First-principles data

With DFT-r2SCAN, we obtain for In4SiGeS2Te4 (Amm2) (remark: doubtful: it includes the strain energy of another functional's geometry) a ΔH_mix relative to In₂GeSTe₂ (I4mm) and In₂SiSTe₂ (I4mm) of 13.66 meV/atom.